Calculated properties

compound; symmetry; case; theory; remark; calculated energy band gap [eV]; lab value
Y4InGaN6; No. 10; on the lattice of Sc4InGaN6; TPSSh; -; 1.44; -
Si2GeSn; P3m1; -3% biaxial strain in the (10-10) plane, other dimensions held; WC; -; 0.00; -
TiRh4Al3; I4/mmm; -; rVV10; -; 0.00; -
Ni3In2Ge; No. 191; -0.8% biaxial strain in the (11-20) plane; DFT-HSE06; -; 0.00; -
RbTaF3; No. 221; -1.5% biaxial strain in the (001) plane; DFT-HSE06; -; 0.00; -
BaMgCu; No. 129; -; HSE12s; -; 0.00; -
LaLuCu2O2Se2; No. 99; on the lattice of LaLuCu2O2Te2; DFT-HSE06; -; 1.59; -
Pt4S3Se3Te2; P3m1; on the lattice of Hf4S3Se3Te2; MVS; doubtful: the gap is so narrow that the bands may be crossed or inverted; 0.12; -
Cd2ZnSSe2; No. 156; -; AM05; -; 0.69; -
Ti2GeC; No. 166; -; DFT-HSE06; -; 0.00; Ti2GeC (P63/mmc): band gap = 0 eV (a metal, no gap)
Sc4Zr2Al2ON; No. 139; -; DFT-HSE06; -; 0.00; -
Lu2GaTe; R-3m; -; WC; -; 0.00; -
wurtzite MgSe; No. 186; -4.5% biaxial strain in the (10-10) plane; DFT-HSE06; -; 3.56; unstrained MgSe (zincblende, F-43m): band gap = 4.0 eV
ordered Mg0.75Hg0.25S; No. 215; at 1 GPa; evGW@r²SCAN; -; 3.91; -
MgMnC2O6; R-3; -1% biaxial strain in the (10-10) plane; DFT-r2SCAN; -; 3.46; -
MnGa2S2O2; No. 5; -; DFT-HSE06; not the ground state; 2.70; -
Nb2FeNiSn2; I-42d; -; DFT (LDA); -; 0.45; -
MgAl2O4; Imma; on the lattice of MgGa2O4; DFT (LDA); -; 3.96; -
CoNi5; P4/mmm; -; HSEsol; -; 0.00; -
KCd2BO3BrCl; No. 146; on the lattice of RbCd2BO3BrCl; DFT (LDA); -; 2.30; -
In2GaPSb2; No. 119; -; DFT-PBEsol; -; 0.00; -
CdAs2; No. 98; -; DFT-HSE06; -; 0.97; band gap = 1.0 eV (tetragonal)
ε1-Cu3Ge; -; -1.5% uniaxial strain along [001]; DFT-HSE06; -; 0.00; -
CrB-type NbB; -; -; OFR2; -; 0.00; band gap = 0 eV (B_f, a metal, no gap)